Calculated properties

pristine molybdenum (110) substrate, surface Mo atom (bonded to H and 10 Mo, and to Si of the adsorbate; level with the adsorbate-free surface's top heavy atom; one of 3 alike) beside intact adsorbed SiH4, 0.89 nm⁻² coverage | r2SCAN on r2SCAN+rVV10 geometries (remark: partly dissociated, with a bond stretched by over 18%; at best metastable, as a reacted form is lower) | net Bader charge of the molybdenum atom in the ground state 0.14 e | net Bader charge of the core-ionized molybdenum atom, core-hole charge included -0.35 e